Calculated properties

[LC-ωPBE-D3(BJ)/SMD//B3LYP-D4 with no outer waters] aqueous conversion of [WO(C6H4O2)(OH)(H2O)2] (distorted octahedral, doublet, ligand bound by 2 phenolic O) to [WO(C6H4O2)(OH)(H2O)] (trigonal bipyramidal, doublet, ligand bound by 2 phenolic O), balanced by liquid water; ligand, in any protonation state: catecholate (remark: not checked against measurements): standard Gibbs energy change at 25 °C = -1.4 kJ/mol
[r²SCAN] AlN in P63mc, ordered alloy with Te on 1 of 8 N sites, wurtzite structure, neutral Al8N7Te cell of symmetry P3m1 (remark: good to about 1 Å³): volume change per Te atom (from the pure host) = 26.6 Å³